Computed values

Formula  Space group  System  Method  Remark  Work function Φ [eV]
Si2Te  -  neutral Si vacancy (next to 4 Si) in a sheet, 24-atom cell  r²SCAN+SOC  doubtful  4.60
monoclinic BaCuSn  No. 12  (110) surface, 8.3 Å film  rMS-RPBEl  -  3.63
Hf3Zr2S8Te2  -  Nb substituting for Zr (next to 6 S) in a sheet, 1 in 4  LDA  -  5.38
rhombohedral Al3Cu4  No. 160  (11-20) surface, 6.8 Å film  HSE06  -  4.30
tetragonal AgGa2Rh2  No. 127  (100) surface, 14.2 Å film  optPBE-vdW  -  4.66
monoclinic Fe2NiPd3  No. 12  (100) surface, 3.9 Å film  r2SCAN  -  4.23
tetragonal Ga2Mg  No. 139  (110) surface, 6.4 Å film  PBEsol+D3(BJ)  -  3.94
orthorhombic CrO4W  No. 65  (010) surface, 10.0 Å film  r2SCAN  not the ground state  4.63
TiV5  -  (110) surface slab, about 14 Å thick ({211} on the underlying cubic axes)  BEEF-vdW  -  4.01
hexagonal Ca2Ge3Pd6  No. 189  (10-10) surface, 18.9 Å film  r²SCAN+SOC  -  3.66
ZrFeSb  P63mc  (11-20) surface, 4.3 Å film  PBEsol  -  4.24
tetragonal Nb4NiP  No. 124  (101) surface, 5.8 Å film  PBEsol  -  4.07
Ti3VC2Sb2  P3m1  (11-20) surface, 6.4 Å film  r2SCAN  -  4.07
tetragonal Bi2LaPd  No. 129  (101) surface, 8.4 Å film  r²SCAN+SOC  -  4.12
tetragonal HfIr2Y  No. 123  (110) surface, 6.8 Å film  PBEsol  -  4.01
cubic AlNiRh2  No. 225  (110) surface, 4.2 Å film  r2SCAN  -  4.75